DFT results

Crystal; Space group; System; Functional; Calculated direct band gap [eV]
CdPbF6; R-3; on the lattice of MgPbF6; QSGW; 7.384